First-principles data

formula, symmetry, system, functional, result
zinc-blende magnesium selenide, "F-43m, No. 216", +1.5% biaxial strain in the (111) plane, DFT (r2SCAN), strain energy Es 3.325 meV/atom; mean in-plane normal stress in the tension-positive convention 1.359 GPa
barium metatantalate, "P-31m, No. 162", +1.6% biaxial strain in the (0001) plane, DFT (r2SCAN), strain energy Es 6.967 meV/atom; mean in-plane normal stress in the tension-positive convention 4.602 GPa
ZnHg3S2Te2, "Pmm2, No. 25", "+2.4% biaxial strain in the (001) plane, other dimensions held", DFT (PBEsol), strain energy Es 10.69 meV/atom; mean in-plane normal stress in the tension-positive convention 2.415 GPa
Al2AgNaS4, "I-4, No. 82", +2% biaxial strain in the (001) plane, CHGNet 0.3.0 (machine-learned potential), strain energy Es 1.590 meV/atom; mean in-plane normal stress in the tension-positive convention 0.596 GPa
ordered ZnS0.5Te0.5, "P-4m2, No. 115", -1.6% uniaxial strain along [001], DFT (r2SCAN), strain energy Es 0.881 meV/atom; uniaxial stress σ (positive in tension) -0.729 GPa
ScGa2Al2N5, R3m, +1% biaxial strain in the (0001) plane, DFT (r2SCAN), strain energy Es 2.982 meV/atom; mean in-plane normal stress in the tension-positive convention 4.058 GPa
Pd3Na2O4, "Immm, No. 71", +1% uniaxial strain along [001], DFT (PBEsol), strain energy Es 0.388 meV/atom; uniaxial stress σ (positive in tension) 1.015 GPa
CaGe4O9, C2, +1% biaxial strain in the (010) plane, DFT (r2SCAN), strain energy Es 1.777 meV/atom; mean in-plane normal stress in the tension-positive convention 2.332 GPa
CrB-type tantalum monoboride, -, +0.8% biaxial strain in the (001) plane, MACE-MPA-0 (machine-learned potential), strain energy Es 2.933 meV/atom; mean in-plane normal stress in the tension-positive convention 5.092 GPa
Li3NaB2F10, "C2/m, No. 12", +1% biaxial strain in the (001) plane, PET-OMat-S (machine-learned potential), strain energy Es 0.599 meV/atom; mean in-plane normal stress in the tension-positive convention 0.813 GPa
In2ZrF6, C2/m, +1% uniaxial strain along [100], DFT (r2SCAN), strain energy Es 0.204 meV/atom; uniaxial stress σ (positive in tension) 0.361 GPa
LuKO2, "P63/mmc, No. 194", +4.5% shear strain between [1-100] and [11-20], MACE-MPA-0 (machine-learned potential), strain energy Es 6.704 meV/atom; shear stress 3.092 GPa
ordered CaSe0.25Te0.75, "Cmmm, No. 65", -1.5% uniaxial strain along [010], SevenNet-l3i5 (machine-learned potential), strain energy Es 1.564 meV/atom; uniaxial stress σ (positive in tension) -1.103 GPa
Al2BP3, "Imm2, No. 44", "+2.25% biaxial strain in the (001) plane, other dimensions held", DFT-LDA, strain energy Es 12.15 meV/atom; mean in-plane normal stress in the tension-positive convention 4.957 GPa
InSb2Te, "P-1, No. 2", -1% biaxial strain in the (010) plane, DFT (PBEsol), strain energy Es 1.760 meV/atom; mean in-plane normal stress in the tension-positive convention -0.975 GPa
InSc2YN4, "Pmmm, No. 47", +0.75% biaxial strain in the (010) plane, PET-OMat-S (machine-learned potential), strain energy Es 1.514 meV/atom; mean in-plane normal stress in the tension-positive convention 2.482 GPa
NaScBi2O6, R3, "+3% biaxial strain in the (0001) plane, other dimensions held", DFT (r2SCAN), strain energy Es 22.04 meV/atom; mean in-plane normal stress in the tension-positive convention 7.889 GPa
AlNi2AgO4, "I-42m, No. 121", +1.2% biaxial strain in the (110) plane, SevenNet-l3i5 (machine-learned potential), strain energy Es 1.072 meV/atom; mean in-plane normal stress in the tension-positive convention 1.182 GPa
In2Bi2Se5, P-3m1, -1.5% biaxial strain in the (0001) plane, SevenNet-0+D3(BJ) (machine-learned potential), strain energy Es 2.027 meV/atom; mean in-plane normal stress in the tension-positive convention -0.829 GPa
pyroxene-type GaBiO3, -, +0.75% biaxial strain in the (010) plane, DFT (PBEsol), strain energy Es 0.562 meV/atom; mean in-plane normal stress in the tension-positive convention 0.857 GPa
ScZnAlO4, R3m, "-3.6% uniaxial strain along [0001], other dimensions held", DFT (PBEsol), strain energy Es 14.58 meV/atom; uniaxial stress σ (positive in tension) -11.87 GPa
silicon, "Ia-3, No. 206", "-2.4% biaxial strain in the (001) plane, other dimensions held", PET-MAD-S 1.6 (machine-learned potential), strain energy Es 14.71 meV/atom; mean in-plane normal stress in the tension-positive convention -5.629 GPa
NbTaSr2O7, "Cm, No. 8", "-4.5% biaxial strain in the (001) plane, other dimensions held", DFT (PBEsol), strain energy Es 50.64 meV/atom; mean in-plane normal stress in the tension-positive convention -11.43 GPa
Mg3ZnO4, C2/m, -0.75% biaxial strain in the (100) plane, DFT (r2SCAN), strain energy Es 1.488 meV/atom; mean in-plane normal stress in the tension-positive convention -3.170 GPa
GaInS3, "Cmc21, No. 36", +1.5% biaxial strain in the (010) plane, rVV10, strain energy Es 3.726 meV/atom; mean in-plane normal stress in the tension-positive convention 1.696 GPa
ordered Ge0.5Si0.5C, "P-4m2, No. 115", +2% biaxial strain in the (001) plane, GFN1-xTB (tight binding), strain energy Es 9.095 meV/atom; mean in-plane normal stress in the tension-positive convention 6.079 GPa
ordered Si0.5Ge0.25Sn0.25, "R3m, No. 160", +0.8% biaxial strain in the (0001) plane, r2SCAN-L, strain energy Es 0.824 meV/atom; mean in-plane normal stress in the tension-positive convention 1.218 GPa
rock-salt lead(II) selenide, "Fm-3m, No. 225", +5.4% shear strain between [001] and [110], DFT-LDA, strain energy Es 5.051 meV/atom; shear stress 1.107 GPa
Al3AsSb2, "I-4m2, No. 119", -1.2% biaxial strain in the (001) plane, TPSS, strain energy Es 2.274 meV/atom; mean in-plane normal stress in the tension-positive convention -1.097 GPa
SrGeNb2O8, "C2/m, No. 12", -2% biaxial strain in the (001) plane, DFT (PBEsol), strain energy Es 4.221 meV/atom; mean in-plane normal stress in the tension-positive convention -2.244 GPa
Ga5InBAs7, "R3m, No. 160", -1.5% uniaxial strain along [0001], DFT (r2SCAN), strain energy Es 2.416 meV/atom; uniaxial stress σ (positive in tension) -2.308 GPa
β-beryllia, -, +2.4% biaxial strain in the (100) plane, PET-OMat-S+D3(BJ) (machine-learned potential), strain energy Es 9.972 meV/atom; mean in-plane normal stress in the tension-positive convention 9.237 GPa